Task: estimate the r2SCAN with HSE06 band edges result for interstitial C in monoclinic HfO2 [P21/c] (with the pure elements as reservoirs) (remark: a lower state may be missing; not checked against measurements).
Answer: formation energy with Fermi level in mid gap 4.73 eV and most stable charge with Fermi level in mid gap 2 e

Task: estimate the rev-vdW-DF2 with HSE06 band edges result for an In(Si) center in beta-trisilicon tetranitride [P63/m] (chemical potentials referenced to the elemental phases) (remark: not converged with the cell's size; not checked against measurements).
Answer: formation energy with Fermi level in mid gap 4.18 eV and most stable charge with Fermi level in mid gap -1 e